{"formula": "C15 HfV2", "sg": "Fd-3m", "xc": "BEEF-vdW, with its ensemble's spread", "formation energy [eV per atom]": 0.03}